Computed values

At the DFT (r2SCAN) level, Nb7Ru6B8 (P6/m) shows a modulus of rigidity (G) of 170 GPa, an elastic modulus of 427 GPa, a ν of 0.26, a volumetric mass density of 9.08 g/cc, a bulk modulus B of 291 GPa and a universal anisotropic index of 0.18. At the r2SCAN+rVV10 level, Sr3PdAs4 (Immm) shows a modulus of rigidity (G) of 27.0 GPa, an elastic modulus of 69.7 GPa, a ν of 0.29, a volumetric mass density of 5.17 g/cc, a bulk modulus B of 54.5 GPa and a universal anisotropic index of 0.49. According to DFT (r2SCAN), ScZrZn6 (P-6m2) has a modulus of rigidity (G) of 27.4 GPa, an elastic modulus of 75.4 GPa, a ν of 0.37, a volumetric mass density of 6.84 g/cc, a bulk modulus B of 100 GPa and a universal anisotropic index of 4.3. According to DFT (r2SCAN), Ni3Rh3Ir2 (C2/m) has a modulus of rigidity (G) of 130 GPa, an elastic modulus of 336 GPa, a ν of 0.29, a volumetric mass density of 14.1 g/cc, a bulk modulus B of 265 GPa and a universal anisotropic index of 0.48. According to DFT (r2SCAN), Sc3S2 (R-3m) has a modulus of rigidity (G) of 48.4 GPa, an elastic modulus of 123 GPa, a ν of 0.27, a volumetric mass density of 3.38 g/cc, a bulk modulus B of 88.5 GPa and a universal anisotropic index of 1.1. At the DFT (r2SCAN) level, BaPd5Al2 (Immm) shows a modulus of rigidity (G) of 39.9 GPa, an elastic modulus of 105 GPa, a ν of 0.31, a volumetric mass density of 8.12 g/cc, a bulk modulus B of 93.1 GPa and a universal anisotropic index of 0.32. At the DFT (r2SCAN) level, IrAuZn2 (Cmmm) shows a modulus of rigidity (G) of 61.6 GPa, an elastic modulus of 166 GPa, a ν of 0.35, a volumetric mass density of 14.9 g/cc, a bulk modulus B of 183 GPa and a universal anisotropic index of 1.8. According to DFT (r2SCAN), CuGaAlO4 (P4122) has a modulus of rigidity (G) of 88.0 GPa, an elastic modulus of 231 GPa, a ν of 0.31, a volumetric mass density of 5.45 g/cc, a bulk modulus B of 204 GPa and a universal anisotropic index of 0.94. According to r2SCAN+U, Ba2HfVO6 (I4/mmm) has a modulus of rigidity (G) of 107 GPa, an elastic modulus of 265 GPa, a ν of 0.24, a volumetric mass density of 7.44 g/cc, a bulk modulus B of 169 GPa and a universal anisotropic index of 0.03. At the DFT (r2SCAN) level, Sc5In4Al (P4/mmm) shows a modulus of rigidity (G) of 44.2 GPa, an elastic modulus of 111 GPa, a ν of 0.25, a volumetric mass density of 5.45 g/cc, a bulk modulus B of 73.9 GPa and a universal anisotropic index of 0.88. At the DFT (r2SCAN) level, CuNiTe (F-43m) shows a modulus of rigidity (G) of 22.4 GPa, an elastic modulus of 62.9 GPa, a ν of 0.41, a volumetric mass density of 8.39 g/cc, a bulk modulus B of 114 GPa and a universal anisotropic index of 0.42. At the DFT (r2SCAN) level, CeNi9Si2 (I4_1/amd) shows a modulus of rigidity (G) of 78.8 GPa, an elastic modulus of 208 GPa, a ν of 0.32, a volumetric mass density of 8.34 g/cc, a bulk modulus B of 193 GPa and a universal anisotropic index of 0.02. According to DFT (r2SCAN), V4Ir5Ga (P4/mmm) has a modulus of rigidity (G) of 132 GPa, an elastic modulus of 340 GPa, a ν of 0.29, a volumetric mass density of 14.9 g/cc, a bulk modulus B of 268 GPa and a universal anisotropic index of 0.53. At the r2SCAN+rVV10 level, TiIrSe4 (C2/m) shows a modulus of rigidity (G) of 20.1 GPa, an elastic modulus of 51.7 GPa, a ν of 0.29, a volumetric mass density of 7.25 g/cc, a bulk modulus B of 33.9 GPa and a universal anisotropic index of 2.9. At the DFT (r2SCAN) level, Y3Cu2Ag (P4/mmm) shows a modulus of rigidity (G) of 34.4 GPa, an elastic modulus of 89.4 GPa, a ν of 0.30, a volumetric mass density of 6.38 g/cc, a bulk modulus B of 74.0 GPa and a universal anisotropic index of 0.01. At the DFT (r2SCAN) level, NbCuZnIn (Pmmm) shows a modulus of rigidity (G) of 70.3 GPa, an elastic modulus of 179 GPa, a ν of 0.28, a volumetric mass density of 8.66 g/cc, a bulk modulus B of 134 GPa and a universal anisotropic index of 0.38. According to DFT (r2SCAN), MgPd7As2Te2 (I4/mmm) has a modulus of rigidity (G) of 37.9 GPa, an elastic modulus of 102 GPa, a ν of 0.34, a volumetric mass density of 8.53 g/cc, a bulk modulus B of 107 GPa and a universal anisotropic index of 0.79. According to DFT (r2SCAN), Mg7(PO4)2(OH)8 (P2_1/c) has a modulus of rigidity (G) of 56.3 GPa, an elastic modulus of 140 GPa, a ν of 0.24, a volumetric mass density of 2.83 g/cc, a bulk modulus B of 87.2 GPa and a universal anisotropic index of 0.35. At the DFT (r2SCAN) level, SrLaIr (P2_1/m) shows a modulus of rigidity (G) of 12.8 GPa, an elastic modulus of 34.7 GPa, a ν of 0.35, a volumetric mass density of 7.21 g/cc, a bulk modulus B of 38.1 GPa and a universal anisotropic index of 5.7. According to DFT (r2SCAN), LiRuIn2 (Fm-3m) has a modulus of rigidity (G) of 45.7 GPa, an elastic modulus of 120 GPa, a ν of 0.31, a volumetric mass density of 8.30 g/cc, a bulk modulus B of 107 GPa and a universal anisotropic index of 2.3. At the DFT (r2SCAN) level, Ti4Sn2CN (P-3m1) shows a modulus of rigidity (G) of 90.4 GPa, an elastic modulus of 224 GPa, a ν of 0.24, a volumetric mass density of 6.44 g/cc, a bulk modulus B of 143 GPa and a universal anisotropic index of 0.03. According to DFT (r2SCAN), NaMnP (P4/nmm) has a modulus of rigidity (G) of 33.4 GPa, an elastic modulus of 80.5 GPa, a ν of 0.20, a volumetric mass density of 3.22 g/cc, a bulk modulus B of 45.4 GPa and a universal anisotropic index of 0.31. Measurements on it find a density of 3.13 g/cm³ (Cu2Sb type, measured density). At the DFT (r2SCAN) level, MnCoSi2 (P21) shows a modulus of rigidity (G) of 114 GPa, an elastic modulus of 289 GPa, a ν of 0.27, a volumetric mass density of 6.35 g/cc, a bulk modulus B of 207 GPa and a universal anisotropic index of 0.10. According to r2SCAN+rVV10, BaSr5S6 (C2/m) has a modulus of rigidity (G) of 33.8 GPa, an elastic modulus of 83.6 GPa, a ν of 0.24, a volumetric mass density of 3.78 g/cc, a bulk modulus B of 52.7 GPa and a universal anisotropic index of 0.64.